Computed values

amorphous HfO2 with 6.7 OH per nm², surface Hf atom (bonded to 6 O, and to I of the adsorbate; 3.3 Å below the adsorbate-free surface's top heavy atom) beside intact adsorbed EtI, coverage 0.84 per nm²
functional: PBEsol ΔSCF on r2SCAN+rVV10 geometries
remark: its lab check passed, but had no case like this; one small patch, and a learned potential made the glass; less sure for a transition metal in a compound
Hf 4f7/2 BE shift from the substrate signal: 0.21 eV